Calculated properties

Se hopping along Ge(for Si⁰)-Si²⁺-O at a Si(001)/SiO2 interface, model B (entry 21: Si-Si 2.35 Å, Si-O-Si 142°) at -1.5% strain; HSE06; energy change in the hop: 2.53 eV; migration barrier: 3.52 eV
oxygen on a monolayer of Sc on Hf(0001); HSE06 (our DFT code, free layers: 2, k points: 12, layers: 4) (remark: may be unconverged); change in work function at 1/4 ML: -0.46 eV
atomic oxygen on the Co monolayer supported on Cu(111) at a strain of -4%; the mean of r2SCAN and BEEF-vdW; O adsorption energy at 1/4 ML: -2.62 eV; change in work function at 1/4 ML: 0.29 eV; energy of swapping the top two layers under oxygen: 0.55 eV/atom
oxygen on the (111) face of palladium after a 3-langmuir dose of O₂ at 350 K; kinetic Monte Carlo on the mean of r2SCAN and BEEF-vdW; oxygen coverage: 0.03 ML
Cu Σ5(210) GB with interstitial O (site 2) in a 2× supercell; r2SCAN; segregation energy per defect: -1.10 eV; boundary energy: 0.39 J/m²; excess volume: 0.602 Å
sample 3 of the a-Ti₀.₅₀(Si,Ge)0.50/Si₀.₅Ge₀.₅ contact stack with As-for-Ge substitution in the amorphous layer (site 3, local environment: 5 Ti, 2 Ge); r2SCAN; volume added by the dopant: 4.28 Å³; energy left once the dopant is taken out: -0.00051 eV; volume change left once the dopant is taken out, in size: 1.8 Å³
Ga hopping along Si⁰-Si²⁺-O at a Si(001)/SiO2 interface, model A (entry 57: Si-Si 2.32 Å, Si-O-Si 148°); HSE06; formation energy relative to the atom in crystalline Si: 2.93 eV; energy change in the hop: -0.190 eV; migration barrier: 0.92 eV
amorphous Ti₀.₆₂(Si,Ge)0.38 contact on Si₀.₅Ge₀.₅ (sample 4) with P next to 4 Ti, 2 Ge and 1 Si atoms at void site 1 of the film; r2SCAN; volume added by the dopant: 6.78 Å³; energy left once the dopant is taken out: 0.00095 eV; volume change left once the dopant is taken out, in size: 0.072 Å³
O jump along Si³⁺–(AlH)_O–Ge_Si (Ge replacing Si³⁺) at the SiO₂/Si(110) interface (model D, across, no. 22, θ(Si–O–Si) = 145°); PET-MAD (a learned potential); energy change in the hop: 1.97 eV
substitutional sulfur on silicon site 3 of atomic plane 1, surrounded by 2 Ti, 2 Ge and 1 Si, in wide sample 3 of an amorphous Ti₀.₅₀(Si,Ge)0.50 contact to Si₀.₅Ge₀.₅; r2SCAN (VASP, relaxed, k points: 3); segregation energy from the bulk: -2.82 eV; shift of the electron barrier: 0.009 eV; volume added by the dopant: 2.61 Å³
Si hopping along Si²⁺-O-Si³⁺ at a Si(110)/SiO2 interface, model D (across 12: Si-O-Si 134°); HSE06 (CP2K, on relaxed structures); migration barrier: 1.30 eV
a Σ3(111) grain boundary in W with F in hole 1; r2SCAN (CP2K, on a learned potential's structure, mesh ang: 28, transmission mesh ang: 130); specific resistance: 1.495 fΩ m²
Ru (101̄2) GB + C interstitial (site #1); r2SCAN (our DFT code, on a learned potential's structure, cutoff ev: 520, lead ang: 30, mesh ang: 28, transmission mesh ang: 130); specific resistance: 0.667 fΩ m²
O/Ni(111) system at an applied strain of +1.5%; BEEF-vdW (VASP, free layers: 3, k points: 12, layers: 6); O adsorption energy at 1/4 ML: -2.24 eV; change in work function at 1/4 ML: 0.90 eV
Ga-doped a-Ni₀.₅₀Si₀.₅₀/Si contact (sample 3, dopant on Si site 2 in plane 2, with 4 Si neighbors); r2SCAN; volume added by the dopant: 0.248 Å³; energy left once the dopant is taken out: 0.00035 eV; volume change left once the dopant is taken out, in size: 0.023 Å³
Ru (101̄4) GB + S interstitial (site #1); r2SCAN; segregation energy per defect: -2.70 eV; boundary energy: 0.28 J/m²; excess volume: 0.572 Å
oxygen on the (110) face of tungsten after a 300-langmuir dose of O₂ at 600 K; kinetic Monte Carlo on BEEF-vdW (VASP); oxygen coverage: 1 ML
Se migration along O-Si⁴⁺-O at the Si(001)/SiO₂ interface (model B, around site 21, Si-O-Si angles 150° and 141°); HSE06 (VASP, on relaxed structures, force limit: 0.015, spin orbit: False); migration barrier: 0.42 eV
Ar migration along the Si⁰–Si³⁺–O path at a thick Si(001)/SiO₂ interface (model F, entry 7, Si–Si bond length 2.35 Å, Si–O–Si bond angle 131°); PET-MAD (a learned potential, repeats: 2x2x1); formation energy relative to the atom in crystalline Si: -6.67 eV
Σ7(123) grain boundary in Cu with vacancies at both the loose and tight sites; r2SCAN; segregation energy per defect: -1.16 eV; boundary energy: 0.98 J/m²; excess volume: 0.268 Å; specific resistance: 0.156 fΩ m²
ruthenium (112̄2) grain boundary containing interstitial sulfur (site 1) and interstitial oxygen (site 3); r2SCAN (our DFT code, on a learned potential's structure); specific resistance: 0.827 fΩ m²
Ga for Ge in plane 4 (site 4, with 2 Ge and 2 Si as neighbours) at a contact of amorphous Ti0.50(Si,Ge)0.50 on Si0.5Ge0.5, sample 1; r2SCAN; volume added by the dopant: -0.975 Å³; energy left once the dopant is taken out: 0.00051 eV; volume change left once the dopant is taken out, in size: 0.059 Å³
atomic oxygen on an Ir monolayer on Rh/Ir(111) at a strain of +4%; the mean of r2SCAN and BEEF-vdW; O adsorption energy at 1/4 ML: -2.13 eV; O adsorption energy from 1/4 to 1/2 ML: -1.43 eV; O adsorption energy from 1/2 to 1 ML: -0.93 eV; energy of swapping the top two layers under oxygen: -0.19 eV/atom
atomic oxygen on the Pd monolayer supported on Pt(111) at a strain of -2%; the mean of r2SCAN and BEEF-vdW; O adsorption energy at 1/4 ML: -1.13 eV; change in work function at 1/4 ML: 0.58 eV; energy of swapping the top two layers under oxygen: 0.038 eV/atom
B-doped a-Ti₀.₅₀Ge₀.₅₀/Ge contact (sample 1, dopant on Ge site 2 in plane 3, with 4 Ge neighbors); r2SCAN (our DFT code, on VASP's structure); segregation energy from the bulk: 0.05 eV; shift of the electron barrier: 0.406 eV
B hopping along Si⁰-Si²⁺-O at a Si(001)/SiO2 interface, model B (entry 20: Si-Si 2.36 Å, Si-O-Si 142°); r2SCAN (VASP, on a learned potential's structure, mesh: 2); formation energy relative to the atom in crystalline Si: 3.26 eV
C substituting for Ge in an amorphous Ti₀.₅₀(Si,Ge)0.50 contact film on Si₀.₅Ge₀.₅ (sample 10, site 11, 6 Ti and 2 Si neighbors); r2SCAN (our DFT code, unrelaxed); segregation energy from the bulk: -0.28 eV; shift of the electron barrier: -0.01 eV
Se hopping along Si⁴⁺-N(for O)-Si⁴⁺ in amorphous SiO2, model A (across 1: Si-O-Si 119°) at -2.1% strain; HSE06; migration barrier: 0.33 eV
B for Si in plane 5 (site 1, with 4 Si as neighbours) at a contact of amorphous Ti0.50Si0.50 on Si, sample 1; a tunnelling model on HSE06 + SOC; log10 of the contact resistivity in Ω cm²: -9.20
Σ11(113) iridium grain boundary with silicon occupying interstice 1 and hydrogen replacing the host atom at the tight site; LDA (VASP, on a learned potential's structure, mesh ang: 32); segregation energy per defect: -0.61 eV; boundary energy: -0.99 J/m²
Σ5(310) grain boundary in Cu with substitutional S at the loose site; LDA (CP2K, on a learned potential's structure, mesh ang: 28, transmission mesh ang: 130); specific resistance: 0.819 fΩ m²
S diffusion path Ge(on Si0)-Si2+-O (SiO₂/Si(111) interface, model C, entry #45, Si-Si = 2.42 Å, Si-O-Si = 139 deg); HSE06 (VASP, on relaxed structures, arrangements: 3, spin orbit: False, test path: True); migration barrier: 3.68 eV